Calculated properties

DFT (r2SCAN) run on VTaCu₆Se₈ [P-4m2, No. 115] finished: relative coherence contribution to the lattice thermal conductivity at 300 K (BTE, r2SCAN) = 1 %, r2SCAN anisotropy ratio (max/min) of the lattice thermal conductivity κL at 300 K = 1.0, smallest principal value of the lattice thermal conductivity tensor at 300 K calculated with the r²SCAN functional = 5.17 W/(m·K), mean fractional phonon linewidth ⟨Γ/ω⟩ at T = 300 K from r²SCAN = 2.1 %, LTC in the direction of easiest heat flow at 300 K from the phonon Boltzmann equation at the r2SCAN level = 5.41 W/(m·K), mean free path above which phonons carry half of the heat at 300 K (Boltzmann transport, r²SCAN) = 132.2 nm
Boltzmann equation in r²SCAN run on Tm₃Li₂PS₄ [P3m1, No. 156] finished: relative coherence contribution to the lattice thermal conductivity at 300 K (BTE, r2SCAN) = 5 %, average κL at 300 K (BTE, r2SCAN) = 3.39 W/(m·K), r2SCAN anisotropy ratio (max/min) of the lattice thermal conductivity κL at 300 K = 6.5, smallest principal value of the lattice thermal conductivity tensor at 300 K calculated with the r²SCAN functional = 0.72 W/(m·K), mean fractional phonon linewidth ⟨Γ/ω⟩ at T = 300 K from r²SCAN = 4.7 %